Q: What does a model fitted to full electron-phonon transport (PBEsol, on bands fitted to HSE06's, with spin-orbit coupling) give for Zn4OS3 (P-43m, cubic)?
A: The peak directionally averaged thermoelectric power factor for holes, predicted by a model fit to full matrix elements is 12 μW/(cm K²).